DFT results

amorphous In-Zn mixed oxide with a molar In-to-Zn ratio of 1:5, O atom (bonded to 1 In and 3 Zn; 2.67 Å from the defect) at an O vacancy holding one H (charge -1; as H on metal; the missing O was bonded to 1 In and 3 Zn; nearest metals Zn at 1.7 Å, Zn at 1.9 Å, In at 2.1 Å, Zn at 2.6 Å and Zn at 2.9 Å)
functional: r2SCAN
remark: not checked against measurements; a learned potential made the glass; it may ionize in a larger cell; metals trap two of the electrons, and in HSE06 such forms are almost never as stable as charge +1; without the cell's charged background, about 0.2 eV higher per unit of positive charge; with the core hole its sign may differ
initial-state O 1s core-level shift (CLS) from the mean O binding energy in the defect-free film: -0.23 eV
defect-induced initial-state shift in the O 1s binding energy of the same atom: -0.28 eV

amorphous In-Ga oxide (In:Ga = 1:2), O atom (bonded to 1 In and 2 Ga; 2.85 Å from the defect) at an O vacancy (charge 0; the missing O was bonded to 1 In and 2 Ga; nearest metals In at 1.7 Å, Ga at 1.8 Å, Ga at 2.8 Å, Ga at 3.1 Å and In at 3.3 Å)
functional: r2SCAN
remark: not checked against measurements; a learned potential made the glass; includes a lasting rearrangement of the glass; with the core hole its sign may differ
initial-state O 1s core-level shift (CLS) from the mean O binding energy in the defect-free film: 0.03 eV
defect-induced initial-state shift in the O 1s binding energy of the same atom: 0.05 eV